Computed values

| crystal | case | functional | remark | result |
|---|---|---|---|---|
| Ga dangling bond (backed by two As and one O) with Ge in place of the Ga near the interface of Al2O3 on Ga-terminated GaAs(001) | interface 1 (cation-terminated upper (001) face of GaAs under Al2O3), 0.7 Å into GaAs | HSE06 | one site in one model; one charge is only metastable; this method missed its lab check | E_t − E_v (+2/+1), GaAs -0.24 eV |
| H_i near the HfO2/GaAs(001) interface with Ga termination | 5.4 Å into the GaAs from interface 2, the lower cation-terminated (001) face of GaAs against HfO2, bonded to 1 As + 1 Ga at charge +1, bonded to 1 Ga at charge -1 | HISS | one site in one model; a metastable level in HSE06; the same calculation in HSE06 missed its lab check | E_t − E_v (+1/0), GaAs 1.40 eV |